First-principles data

CaGa2Te4 (space group Cccm, orthorhombic), elements: metals by r²SCAN+rVV10 (remark: another defect is cheaper) → lowest E_f (antisite pair) 2.94 eV
Ba3Bi4O12 (space group Im-3m, cubic) by r2SCAN meta-GGA → lowest E_f (antisite pair) 3.05 eV
InRe3N6 (space group P-62m), elements: metals by r2SCAN meta-GGA → lowest E_f (antisite pair) 9.50 eV
CsAgHfTe3 (space group Cmcm, orthorhombic), elements: metals by r²SCAN+rVV10 → lowest E_f (antisite pair) 0.87 eV